[DFT (PBE)] SnPbSTe in R3m, no. 160, (11-20) surface, 8.6 Å film: conduction band minimum below the vacuum level = 3.53 eV
[DFT (PBE)] GeSiO4 in P21, (001) surface, 7.1 Å film: conduction band minimum below the vacuum level = 5.34 eV